Simulation summary

Na4TiP2O9 (Cmme), Cd substituting for Na (site 1 of 3), 1 in 8
functional: PBEsol
a-axis length: 7.052 Å
b: 15.59 Å
cell parameter along the c axis: 7.548 Å
avg. dopant–NN distance (4 neighbors): 2.308 Å
ΔV_atom/V_atom: -0.120 %

MgSnSSe (R3m, #160), (11-20) surface, 3.9 Å thick film
functional: LDA
surface energy: 0.33 J/m²

MgZn3O4 (P3m1, #156), (11-20) surface, 8.1 Å thick film
functional: PBE
conduction band minimum below the vacuum level: 4.19 eV

gallium germanium telluride, freestanding sheet
functional: HSE06
theoretical maximum gap around the Fermi energy: 1.389 eV
theoretical energy gap between occupied and unoccupied states: 1.389 eV